DFT results

HISS gives substitutional Cd on the Hf site (Cd_Hf) in monoclinic HfO2 (spin magnetic moments of 1 and 0 μB in charge states +1 and 0, respectively) (remark: the same atoms are lower as another defect; such values missed their lab check) a vertical emission energy for radiative capture of an electron by the defect in charge state +1 of 3.98 eV. HSE06 gives a Rh interstitial defect (Rh_i) in β-Si3N4 (spin magnetic moments of 1 and 0 μB in charge states 0 and -1, respectively) (remark: such energies were too low in their lab check) a vertical emission energy for radiative capture of an electron by the defect in charge state 0 of 0.67 eV, a vertical photoionisation energy for electron release from charge state -1 of 2.95 eV, a vertical luminescence energy for valence-band hole capture, initial defect charge -1 of 2.82 eV and a vertical excitation energy from the VBM to the defect level, initial charge state 0 of 5.09 eV.